A Cl atom (bonded to Ti of the surface; one of 2 alike) of reacted SOCl2 (split into S (on Si and Ti), O (on Si and Ti) and 2 × Cl (on Ti)) on pristine C54 TiSi2(001) (coverage 0.64 per nm²) was studied in RPBE ΔSCF on r2SCAN+rVV10 geometries (remark: not checked against measurements; the thin slab distorts; the surface is metastable, as it has a lower form; other products may be lower), where its Cl 2p3/2 BE shift (after adding the work function of the surface without adsorbates, reference: Cl attached to S in SOCl2 vapor) equals -4.69 eV.
gaseous IrO3 (name: iridium trioxide) was studied in G0W0@ωB97X-D3(BJ)//ωB97X-D3(BJ) (remark: not checked against measurements), where its EB of occupied level 13 (numbered from the HOMO, degenerate levels grouped) equals 17.5 eV, its EB of occupied level 14 (numbered from the HOMO, degenerate levels grouped) equals 30.0 eV, its EB of occupied level 15 (numbered from the HOMO, degenerate levels grouped) equals 31.1 eV and its EB of occupied level 16 (numbered from the HOMO, degenerate levels grouped) equals 31.5 eV.
Al on Hf's site next to interstitial H in HfO2 [Pca21] (charge -1, spin 1/2, about C1 symmetry, nucleus: Hf with 7 O at 2.05 to 2.44 Å, with the most spin) was studied in HSE06 (remark: hardly checked against measurements for such a metal; this charge is never the stable one; the electron may be partly the host's own; the orbital term is left out, and may be large; the isotropic part lacks core polarization), where its smallest-magnitude principal value of the ¹⁷⁷Hf hyperfine tensor equals -7.56 MHz, its hafnium-177 hyperfine interaction tensor eigenvalue with the middle absolute value equals 8.19 MHz and its ¹⁷⁷Hf principal hyperfine coupling constant (largest in magnitude) equals -14.3 MHz.
Within r2SCAN with half a core hole, an O atom (neighbours Zn at 2.03 Å (which has 4 O), Zn at 2.03 Å (4 O), In at 2.12 Å (5 O), In at 2.21 Å (5 O)) in amorphous indium-zinc oxide (1:1 In:Zn) (defect-free, quenched sample 7, 1 eV broadening, energy scale calibrated to ZnO's measured peak) (remark: such values missed their lab check; a learned potential made the glass) is found to have an O K-edge absorption threshold (taken at a cross-section of 0.25 Mb) of 531.21 eV, an E_centroid (O K-edge XAS, 528–548 eV) of 538.46 eV, an energy of the 1st of 3 peaks in the oxygen K-edge X-ray absorption spectrum of 534.8 eV, an O K-edge XAS peak position (peak 2 of 3) of 538.6 eV and a photon energy at the 3rd of 3 O K-edge absorption maxima of 542.9 eV.
The V_O-Mg_Hf complex in HfZrO4 (HZO) [Pc] (polar orthorhombic phase, Hf and Zr in alternate (001) planes, charge -1, spin 1/2, on the O site with 2 Hf and 1 Zr at a mean 2.11 Å, about C1 symmetry, nucleus: O with 1 Hf at 2.01 Å, 1 Zr at 2.10 Å and 1 Mg at 2.12 Å, 3.14 Å from the atom with the most spin) was studied in HSE06, where its ¹⁷O principal hyperfine coupling constant (smallest in magnitude) equals -19.1 MHz, its ¹⁷O A-tensor eigenvalue of intermediate magnitude equals -19.3 MHz, its ¹⁷O principal hyperfine coupling constant (largest in magnitude) equals -28.1 MHz and its core-polarization contribution to the ¹⁷O isotropic hyperfine coupling constant equals 2.05 MHz.
Within r²SCAN, carbon interstitial migration in W (tungsten) [Pm-3n] (at the highest saddle for diffusion in three dimensions, C next to 5 W) (remark: rough, from a coarse k-mesh) is found to have a trace of the relaxation volume tensor of 8.1 Å3.
Within ωB97M-V//r2SCAN+rVV10 with a CCSD(T) cluster correction, the reaction BH2* → BH* + H* (decomposition of an adsorbed fragment; the group's H moves to a surface Si atom that is two bonds from its site) at two neighbouring atoms of a step's edge (Si-BH2 and bare Si) on otherwise H-covered 4H-SiC(000-1) with bilayer steps (2.62 nm² cell) (remark: r2SCAN+rVV10 missed its lab check on barriers; a higher saddle may lie on the way) is found to have a ΔE‡ of 0.68 eV and a reverse activation barrier Ea(rev) of 0.30 eV.
An In atom (bonded to 4 O and 1 H; to 5 O without the defect; 2.17 Å from the defect) at an O vacancy holding one H (charge +1; as H on metal; the missing O was bonded to 3 In; nearest metals In at 2.1 Å, In at 2.2 Å, In at 2.2 Å, In at 3.0 Å and In at 3.5 Å) in In-Ga-Zn oxide (amorphous, 4:1:1 metal atomic ratio) was studied in r²SCAN (remark: such values missed their lab check, which had only other elements; a learned potential made the glass), where its ¹¹⁵In C_Q equals -233 MHz and its electric field gradient asymmetry parameter equals 0.60.
surface AlH(CH3)2 splitting into AlH(CH3) and CH3, all adsorbed, on Al/Ni-terminated NiAl(110) precovered with 7.5 Cl per nm² (0.94 nm² cell) was studied in harmonic transition-state theory on RPBE//rev-vdW-DF2, where its log10 of the backward rate constant in site⁻¹ s⁻¹ at 300 °C and unit coverages equals 4.8 and its log₁₀ of the reaction probability per gas-surface collision at 300 °C, without blocking by the layer equals -6.1.
The Fe_i-Al_Si complex in Si (silicon) (net spin 4 μB at charge +1 and 3 μB at charge 0) was studied in DD-r2SCAN + one-dimensional multiphonon theory with HSE06 coupling (remark: from an extrapolated curve; such values missed their lab check badly, and real capture can be far faster), where its σp (direct multiphonon, 300 K, q = 0) equals 2.2e-15 cm².
Within r²SCAN, an O atom (bonded to 2 Ga and 1 Zn; 2.20 Å from the defect) at an O vacancy holding one H (charge -1; as H on metal; the missing O was bonded to 2 Ga and 2 Zn; nearest metals Ga at 1.1 Å, Ga at 1.7 Å, Zn at 2.3 Å, Zn at 2.4 Å and Zn at 3.5 Å) in amorphous gallium-zinc oxide (1:1 Ga:Zn) (remark: not checked against measurements; a learned potential made the glass; metals trap two of the electrons; without the cell's charged background, about 0.2 eV higher per unit of positive charge; with the core hole its sign may differ) is found to have an O 1s binding energy shift without final-state effects, relative to the O average in the defect-free film of 0.06 eV and an initial-state O 1s core-level binding energy shift relative to the same atom in the defect-free structure of 0.26 eV.
Within rev-vdW-DF2, Rh(CH2CHCH2)(CO)2* dissociation into Rh(CO)2* and CH2CHCH2* on Rh(111) with 7.9 preadsorbed CO per nm² (1.01 nm² cell) (remark: the barrier may be too high, as the path starts above the reactants' lowest state; the layer rearranges into a higher form than its reference, and a lower one may exist; a lower path may have been missed) is found to have a Rh-C bond length in the transition state (breaking bond) of 3.95 Å, a TS imaginary mode frequency with a frozen slab (absolute value) of 44 cm-1, a net QTAIM charge on the adsorbate in the transition state of 0.44 e and a zero-point energy correction to the forward activation energy of -0.11 eV.
Within HSE06, the Na_i-Ge_Si complex in α-quartz silica (charge 0, spin 1/2, about C1 symmetry, nucleus: O with 1 Si at 1.60 Å, 1 Ge at 1.85 Å and 1 Na at 2.19 Å, 1.85 Å from the atom with the most spin) (remark: this charge is never the stable one) is found to have a ¹⁷O A_iso of -32.0 MHz, an anisotropic ¹⁷O hyperfine coupling constant b (A∥ = a + 2b) of -4.84 MHz, a quadrupolar coupling constant χ of oxygen-17 of -6.04 MHz, an asymmetry parameter η of 0.29, a Voronoi spin population of the atom of 0.030 electrons and a PAW-sphere s spin population of the atom of 0.004 electrons.
the bond-breaking step Ir(CH2CHCH2)3* → Ir(CH2CHCH2)2(CH2CHCH)* + hydrogen adatom on iridium (111) with a preadsorbed CH2CHCH2 density of 3.1 nm⁻² (1.61 nm² cell) was studied in rev-vdW-DF2 (remark: the barrier may be far too high, as the path may not begin at the reactant's lowest pose), where its C-H bond length in the transition state (breaking bond) equals 1.53 Å, its TS imaginary mode frequency with a frozen slab (absolute value) equals 687 cm-1, its net QTAIM charge on the adsorbate in the transition state equals -0.24 e and its zero-point energy correction to the forward activation energy equals -0.11 eV.
Co_Al in corundum (alumina) (charge +1, spin 1/2, about C3 symmetry, nucleus: Al with 6 O at 1.83 to 2.01 Å, 2.64 Å from the atom with the most spin) was studied in HSE06 (remark: the isotropic part lacks core polarization), where its smallest-magnitude principal component of A(²⁷Al) equals 5.94 MHz, its intermediate-magnitude principal component of A(²⁷Al) equals 5.94 MHz and its ²⁷Al principal hyperfine constant Aii (largest in magnitude) equals 10.6 MHz.
Within ωB97X-D3(BJ), the gas-phase protolysis Al(CH3O)F2 + CH3OH → Al(CH3O)2F + HF is found to have a d(Al–O) of the new bond in the first product of 1.68 Å, a first-product Mayer bond order for the newly created Al–O bond of 1.20, a q_Al (Hirshfeld, product 1) of 0.75 e, a H-F distance (new bond, second product) of 0.93 Å and a MBO of the newly formed H–F bond in product 2 of 0.97.
the third transition state in the aqueous cleavage of the Si-O bond of Si(OH)2-O in the ring Si(OH)2O(SiH2O)4 (a cluster model of SiO2) by two HF (3 further explicit waters, etchant at 1 mol/L, its parts already together, associative path; at this point: Si-O breaks) was studied in B3LYP-D4/C-PCM (remark: a structure keeps a stray imaginary mode), where its Si(central)–O(leaving) bond length equals 2.206 Å and its imaginary-mode frequency νi (magnitude) equals 114 cm-1.
A Ga atom (bonded to 4 N at 1.85 to 1.98 Å; 3.1 Å from the defect's centre; 4.2 Å into the GaN from the interface at the N face (000-1) of GaN) at a Ga vacancy (charge -2; spin moment 1 μB; 4.2 Å into the GaN from the interface at the N face (000-1) of GaN) in a stack of Al2O3 film on the GaN(0001) substrate was studied in PBEsol ΔSCF on HSE06 geometries (remark: atoms' shifts narrowly missed their lab check; one small model of the interface; the glass has partly ordered; the mean of any spin-split line), where its ΔEB(Ga 2p) with respect to the mean EB inside the GaN without the defect equals -1.03 eV.
SiH2I on Si-terminated NbSi2(10-12) with 13.7 preadsorbed Si atoms per nm² (1.53 nm² cell) was studied in rev-vdW-DF2 (remark: the layer has a lower arrangement that the search missed), where its adsorbate net charge from Bader charge analysis equals -0.05 e, its work function shift upon adsorption equals -0.10 eV and its maximum harmonic vibrational wavenumber of the adsorbate equals 2153 cm-1.
The H_i-H_i complex in C-type yttrium oxide (charge 0, C1 symmetry) was studied in RPBE at r2SCAN's lattice (remark: the structure may be metastable in r2SCAN), where its d_min(H–O) at the defect equals 0.990 Å, its H···O distance to the nearest acceptor faced by the defect's H nearest to O equals 1.966 Å and its d_min(H–Y) at the defect equals 2.193 Å.
the splitting of Zn(OH)(H2O)2-OGa(OH)2(H2O) at the Zn-O linkage by aqueous HCl etchant (cluster model for IGZO, ITO and other In, Ga, Zn or Sn oxides) (3 further explicit waters, etchant at 1 mol/L, its parts already together, a path on which the metal first binds the new group) was studied in ωB97M-V/SMD//B3LYP-D4 (remark: this method missed its lab check; the metal has fewer neighbors than in many solids, so may react far more easily than its film; the metal may hold too few waters; ωB97M-V's barriers on metals are below measured ones; forms with a further bridge, which can be much lower, were left out), where its contribution of the gas-phase electronic energy to Δ‡G at T = 25 °C equals -11.7 kJ/mol, its contribution of implicit solvation to the free energy of activation at 25 °C equals 29.7 kJ/mol, its zero-point component ΔE_ZPE of the Gibbs activation energy at 25 °C equals 0.1 kJ/mol, its thermal enthalpy term in the activation free energy at 25 °C equals -2.8 kJ/mol and its −TΔ‡S (25 °C) equals 5.4 kJ/mol.
Within rev-vdW-DF2, an ordered monolayer of the alkyne C10H18 (R-C≡CH → RCC* + ½ H2, R = octyl) on adsorbate-free Ta(110) surface (5.21 molecules per nm², 2 per cell) is found to have a total number of gauche linkages in the tails of 0 per cell, an average number of bonds between adsorbate and surface, Nb of 6 per molecule and an average adsorbate–substrate bond length d(C–Ta) of 2.24 Å.
Within TASK, a V_O complex with 2 N replacing 2 neighboring O, near the a-SiO2/a-InGaZnO4 interface (0.3 Å into the amorphous SiO2 from interface 1) (remark: one site in one model; a metastable level in HSE06; involves a charge at which two N have bonded as N2 or its anion; the defect moves or rebonds away from this site; includes a wider rearrangement of the stack; the same calculation in HSE06 missed its lab check) is found to have a (+2/+1) charge transition level above the VBM of amorphous InGaZnO4 of 0.42 eV.
La on Ag's site in Ag [Fm-3m] was studied in RPBE on r2SCAN geometries (remark: not checked against measurements), where its La defect formation energy (reference: elemental bulk La) equals -0.08 eV.
Within harmonic transition-state theory on r2SCAN+rVV10//rev-vdW-DF2, the reaction MoO2(acac)2* + O* → MoO2(CH3C(O)CHC(CH2)O)(acac)* + OH* on Mo(321) (acac: acetylacetonate) (remark: the same calculation in rev-vdW-DF2 missed its lab check on barriers; the barrier may be far too high, as the path may not begin at the reactant's lowest pose) is found to have a lg(kf/s⁻¹) at 200 °C, site-normalised, unit coverages of -4.2, a lg(kf/s⁻¹) at 300 °C, site-normalised, unit coverages of -1.5, a lg(kf/s⁻¹) at 400 °C, site-normalised, unit coverages of 0.4 and a log10 of the backward rate constant in site⁻¹ s⁻¹ at 300 °C and unit coverages of -7.7.
The Mg_Zr-F_O complex in baddeleyite (zirconia) (charge 0, spin 1/2, on the O site with 3 Zr at a mean 2.09 Å, about C1 symmetry, nucleus: Zr with 7 O at 2.03 to 2.26 Å, 2.2 Å from the atom with the most spin) was studied in HSE06 (remark: this charge is never the stable one), where its ⁹¹Zr nuclear quadrupole coupling constant (NQCC) equals 15.1 MHz, its asymmetry parameter η equals 0.87, its Voronoi spin population of the atom equals -0.012 electrons, its PAW-sphere s spin population of the atom equals -0.003 electrons, its atomic p spin population ρp (PAW sphere) equals -0.001 electrons and its d contribution to the site's PAW-sphere spin magnetisation equals -0.010 electrons.
An ordered monolayer of the thiol C10H5F17S (R-SH → RS* + ½ H2, R = 1H,1H,2H,2H-perfluorodecyl) on clean (100) facet of ZrN (3.82 molecules per nm², 2 per cell) was studied in rev-vdW-DF2 (remark: not checked against measurements), where its average reaction energy per adsorbate (uncoated surface and gas as reference, negative = favourable) equals -2.41 eV, its area-normalised energy of reaction between the uncoated substrate and the vapour (negative when exothermic) equals -9.2 eV/nm² and its work function of the bare surface equals 2.73 eV.
Within HSE06, a Ga vacancy near the interface of pseudomorphic Al0.5Ga0.5N on GaN(0001) (4.1 Å into the Al0.5Ga0.5N from interface 1, the Ga face, (0001), of GaN against Al0.5Ga0.5N, at a site bonded to 4 N) (remark: one site in one model; a metastable level; the defect moves or rebonds away from this site; a broken-symmetry spin state; this method missed its lab check; includes rebonding) is found to have an ε_vert(+2→+1) − E_VBM(GaN) of 2.85 eV, an E_rel (q: +2 → +1, after the vertical transition) of 2.50 eV and a ΔQ = (Σ mi ΔR_i²)^½ between charge states +2 and +1 of 10.6 amu^½ Å.
Within LDA, an antiparallel CdI2-type ZnBr2 bilayer, AbC AcB → AbC BaC interlayer sliding (sites lettered from the bottom, anions in capitals) (remark: not checked against measurements) is found to have a shear DW energy (FK model) of 0.410 eV/nm, a tensile domain wall energy γDW from the Frenkel-Kontorova model of 0.721 eV/nm and a tensile DW width (FK model) of 6.01 nm.
The reaction N-AlEt2* + NH3 + NH3 → N-AlEt(NH2)* + C2H6 + NH3 (co-reactant's ligand exchange; following N-H* + AlEt3 → N-AlEt2* + C2H6; the grafted Al is bonded to one N and two NH2 of the surface) on β-Si3N4(0001) with 6.0 NH2 and 6.0 NH per nm² (1.50 nm² cell) was studied in r2SCAN+rVV10 (remark: this method missed its lab check on barriers), where its ETS relative to the separated reactants equals -0.03 eV and its transition-state energy relative to the adsorbed products equals 1.14 eV.
An ordered monolayer of the amine C6H7N (R-NH2 → RNH2*, R = phenyl) on adsorbate-free Ru(10-10) surface was studied in r2SCAN+rVV10 on rev-vdW-DF2 geometries (remark: not checked against measurements; a small difference, which magnifies errors; at one density or more, a ring has leant over, and binds through its carbons), where its reaction energy per additional molecule as coverage goes from 3.49 to 4.36 nm⁻² (negative if favourable) equals 0.0 eV.
Within HSE06 on r2SCAN geometries, the metal atom (of those within 4 Å) whose 1s level changes most at an O vacancy (charge +2) in amorphous In-Ga-Zn oxide (In:Ga:Zn = 1:1:2) (remark: such values missed their lab check; a learned potential made the glass; some sites include a lasting rearrangement of the glass) is found to have a mean absolute ⁶⁷Zn quadrupolar coupling constant C_Q over 22 sites where that atom is Zn of 49.0 MHz, a 22-site minimum of the magnitude of C_Q = eQV_zz/h for Zn-67 where the atom in question is Zn of 16.0 MHz, a ⁶⁷Zn C_Q magnitude (max of 22 Zn sites) of 61.9 MHz, a site-to-site variation in the absolute ⁶⁷Zn quadrupole coupling constant C_Q (1σ, 22 zinc sites) of 10.6 MHz, an average absolute quadrupolar coupling constant C_Q of Zn-67, 18 sites bonded to 3 O of 53.0 MHz and an average absolute quadrupolar coupling constant C_Q of Zn-67, 3 sites bonded to 4 O of 35.7 MHz.